Simulation summary

With vdW-DF-C09, we obtain for Ca4Sr2TeSe5 in C2 (+1.12% shear strain between [100] and [010]) a calculated VBM–CBM gap of 2.04 eV. With r²SCAN+rVV10, we obtain for FeInB2O6 in R-3 (+1% uniaxial strain along [11-20]) (remark: not the ground state) a net magnetic moment μ of 0.50 Bohr magnetons per atom. Calculations on Cu2Te2S in C2/m with r²SCAN yield a calculated VBM–CBM gap of 0.00 eV. Calculations on Cs2AuH5 in I4mm with PET-OMat-S (machine-learned potential) yield a Voigt–Reuss–Hill shear modulus of 4.48 GPa, a Young's modulus (Voigt–Reuss–Hill average) of 11.75 GPa, a C11 of 14.63 GPa, a C12 of 7.30 GPa, a C13 of 7.85 GPa and a C33 of 17.83 GPa. Calculations on Al3NPAs in P3m1 (at 4 GPa) with GGA-PBEsol (remark: without LO-TO splitting) yield a top zone-centre optical mode of 689 cm^-1. With GGA-PBEsol, we obtain for Zn4GeSe5 in I4 a me* of 0.22 m_0. With r²SCAN, we obtain for Sn4PbMgSe5S in Pm a bulk modulus K of 29 GPa. Calculations on spinel magnesium orthosilicate with LDA (remark: doubtful: it includes the strain energy of another functional's geometry) yield a formation energy per atom of -3.19 eV atom⁻¹. As measured, it has a formation enthalpy of -2133.2 kJ/mol (γ (spinel), 298 K, assessed from calorimetry and phase equilibria).